Crystal, Method, Equivalent oxide thickness [nm]
isolated zirconium in 2-nm-thick HfO2 atop 1.6-nm-thick SiO2, DFT-PBEsol, 2.05